[r2SCAN+rVV10] rearranged form of amorphous Si3N4 with F and NH, after replacing 3.4 N per nm² by 3 F each, lateral cell area of 1.16 nm² (remark: a rebuilt layer, which a real surface needn't reach; from a provisional projection; one patch of a glass that a learned potential made): initial-state average ICOHP of the back bonds to N left unbroken, for surface Si that gains 1 added F neighbours = -8.03 eV, post-modification mean ICOHP of surviving back bonds to N at surface Si bonded to 1 added F = -7.90 eV